DFT results

formula, space group, theory, remark, result
InCa2SbSe4, No. 65, rev-vdW-DF2, -, mass density 4.94 g/cm3; E_hull (compound itself excluded from the hull) 32 meV atom⁻¹; N(E_F) 0.01 per eV per atom
LaOs3Si2, P6/mmm, DFT-r2SCAN, the magnetic order is undecided, magnetic moment 0.00 μ_B/atom